[the study of doping limits (r²SCAN, against HSE06's band edges)] CuBS2 [#4]: E_pin(p-type) − E_VBM = -0.81 eV, n-type doping limit below the conduction band minimum = 1.97 eV
[r²SCAN+rVV10] ThZrBi [#139]: cell volume per atom = 28.0 Å³/atom
[r²SCAN+rVV10] K2PtTe2 [#71]: cell volume per atom = 31.8 Å³/atom
[r²SCAN+rVV10] Cu4Ga3AlTe8 [#81]: formation enthalpy = -0.34 eV/atom
[r²SCAN] Ni5Nb3O12 [R3]: maximum on-site magnetic moment = 1.60 Bohr magnetons, magnetization = 0.28 T, modulus of the electron spin polarization P(EF) = 97 %, energy change from FM to the most stable non-FM ordering = -6 meV per magnetic atom
[r²SCAN+rVV10] WSb11As12Te36 [#6]: mass per unit volume = 6.23 g/cm^3, formation energy with respect to competing phases = 37 meV/atom, cohesive energy = 2.80 eV/atom, DOS at EF = 0.00 per eV per atom
[r²SCAN] Na3LiMo6Se8(010) slab [#2]: surface energy σ = 0.39 J m⁻²
[r²SCAN] TaBC [#63], dilute solid solution of copper: enthalpy of solution of Cu substituting for B = 2.23 eV, solution energy of Cu on the B site at saturation = 2.23 eV, relaxation volume of Cu on the B site = 8.4 Å^3
[r²SCAN+rVV10] ZnB2O4 [#122]: net magnetic moment μ = 0.00 μB/atom
[HSE06] 2H-CuScO2: computed E_gap = 3.67 eV [experiment: CuScO2 (phase not stated): optical gap 3.3 eV]
[HSE06] MgCdS2 [R32]: computed E_gap = 3.08 eV
[r²SCAN] Pb4La2O7 [#12]: net magnetic moment μ = 0.00 μB/atom
[r²SCAN] Ce2Mo3O12 [#113]: mass per unit volume = 4.00 g/cm^3, formation energy with respect to competing phases = 13 meV/atom, cohesive energy = 6.16 eV/atom [experiment: Ce2Mo3O12 (tetragonal, I41/a): density 4.83 g/cm³ (298 K)]
[r²SCAN+D4] V2O5 [P4/n]: mass per unit volume = 3.51 g/cm^3 [experiment: V2O5 (Pmmn): density 3.34 g/cm³]
[r²SCAN+rVV10] LiBe2InTe4 [#82]: net magnetic moment μ = 0.00 μB/atom
[HSE06] Cs2Cd3Te4 [#72]: computed minimum direct band gap = 2.49 eV [experiment: band gap 2.45 eV (single crystal, direct, undoped)]
[r²SCAN+rVV10] K2PdTe2 [#71]: net magnetic moment μ = 0.00 μB/atom
[PBEsol] Y2MgNi2 [P4/mbm]: net magnetic moment μ = 0.00 μB/atom
[r²SCAN] Zr6Ge2Si9P(010) slab [#63]: E_ads(H) from r2SCAN = -0.69 eV, E_ads(S) from r2SCAN = -0.62 eV, hydrogen adsorption energy minus sulfur adsorption energy with the r2SCAN meta-GGA functional = -0.07 eV
[r²SCAN] LaTa3N6 [#11]: formation enthalpy = -1.32 eV/atom
[r²SCAN+rVV10] ScAlSiTe [#164]: computed E_gap = 0.00 eV
[r²SCAN] Cu15Sb4BTe20 [#81]: formation enthalpy = -0.07 eV/atom
[r²SCAN] Tl12Ru12O41 [#156]: first-stage gravimetric O2 release capacity = 0.2 %
[G₀W₀@r²SCAN] SnSiO2F4 [#2]: quasi-particle gap from single-shot GW = 7.00 eV